Calculated properties

| compound | symmetry | case | functional | remark | A_iso(¹⁷⁷Hf) [MHz] | axial hyperfine constant b of hafnium-177 with A∥ = a + 2b [MHz] |
|---|---|---|---|---|---|---|
| monoclinic hafnia | - | defect pair of an O self-interstitial and an O self-interstitial (O_i–O_i), charge +1, spin 1/2, about C1 symmetry, nucleus: Hf with 8 O at 2.08 to 2.26 Å, 2.21 Å from the atom with the most spin | DD-PBE0 on HSE06 geometries | the isotropic part lacks core polarization | -13.9 | -0.48 |
| hafnon (hafnium silicate) | - | substitutional N on the O site (NO), charge 0, spin 1/2, about Cs symmetry, nucleus: Hf with 7 O at 2.11 to 2.31 Å and 1 N at 2.27 Å, 2.27 Å from the atom with the most spin | DD-PBE0 on HSE06 geometries | the isotropic part lacks core polarization | -17.2 | -0.61 |
| ordered Hf0.5Zr0.5O2 | No. 7 | missing Hf atom (VHf), polar orthorhombic phase, Hf and Zr in alternate (001) planes, charge -3, spin 1/2, about C1 symmetry, nucleus: Hf with 7 O at 2.04 to 2.26 Å, 3.21 Å from the atom with the most spin | PBEsol on HSE06 geometries | this charge is never the stable one; the isotropic part lacks core polarization | -3.37 | -0.14 |